First-principles data

| crystal | case | theory | remark | result |
|---|---|---|---|---|
| methylated amorphous SiO2 (a model of SiOCH), with 2.8 Si-CH3 and 1.4 OH per nm² | (dimethylamino)dimethyl(octyl)silane adsorbed, 2.90 nm² cell | transition-state theory on ωB97M-V//r²SCAN+rVV10 | not checked against measurements; one patch of a glass that a learned potential made; the slab may have a lower form | Arrhenius activation energy of molecular desorption (250 °C) 1.07 eV; log10 of the rate constant of molecular desorption in s⁻¹ (150 °C) 8.2; log10 of the rate constant of molecular desorption in s⁻¹ (250 °C) 10.7; log10 of the rate constant of molecular desorption in s⁻¹ (350 °C) 12.3 |
| clean tungsten (110) surface | MoOCl4 adsorbed on a full inhibitor layer of ethanol (bound by EtOH → C2H5O* + ½ H2; 6.7 per nm²), less one molecule per cell,, A = 1.48 nm² per cell | transition-state theory on optB88-vdW//r²SCAN+rVV10 | not checked against measurements; the inhibitors move aside, over an unknown barrier; the reference layer relaxed to a lower form; with estimated vibrations | Arrhenius activation energy of molecular desorption (400 °C) 3.40 eV; log10 of the rate constant of molecular desorption in s⁻¹ (250 °C) -14.8; log10 of the rate constant of molecular desorption in s⁻¹ (400 °C) -7.5; log10 of the rate constant of molecular desorption in s⁻¹ (550 °C) -2.9 |
| amorphous Si3N4 with 4.3 NH2 and 4.3 NH per nm² | bis(cyclopentadienyl)ruthenium adsorbed on a full inhibitor layer of acetic acid (bound by AcOH + NH2* → C2H3O2* + NH3; 4.3 per nm²), less one molecule per cell,, 1.16 nm² cell | transition-state theory on ωB97M-V//r²SCAN+rVV10 | not checked against measurements; one patch of a glass that a learned potential made; the slab has a lower form; with estimated vibrations | Arrhenius activation energy of molecular desorption (250 °C) 0.87 eV; log10 of the rate constant of molecular desorption in s⁻¹ (150 °C) 5.9; log10 of the rate constant of molecular desorption in s⁻¹ (250 °C) 7.9; log10 of the rate constant of molecular desorption in s⁻¹ (350 °C) 9.2 |
| bare amorphous HfO2 | (dimethylamino)trimethylsilane adsorbed, 1.19 nm² cell | transition-state theory on rev-vdW-DF2//r²SCAN+rVV10 | this method missed its lab check on desorption; one patch of a glass that a learned potential made | Arrhenius activation energy of molecular desorption (250 °C) 1.40 eV; log10 of the rate constant of molecular desorption in s⁻¹ (150 °C) 2.3; log10 of the rate constant of molecular desorption in s⁻¹ (250 °C) 5.5; log10 of the rate constant of molecular desorption in s⁻¹ (350 °C) 7.7; log10 of the rate constant of molecular desorption in s⁻¹ (450 °C) 9.2 |